DFT results

## HfO2: monoclinic HfO2 with 2 Ti and 2 H added, and 2 Hf removed, structure 987b65
PBEsol results
E − E_initial: -1.27 eV

## Si: silicon with 3 O added, structure bdfbb0
PBEsol results
E − E_initial: -0.58 eV